[GGA-PBEsol] Ga2InCa5 (Fmmm), neutral In(i), supercell size: 32 atoms, reference: pure elements: defect formation energy = 0.40 eV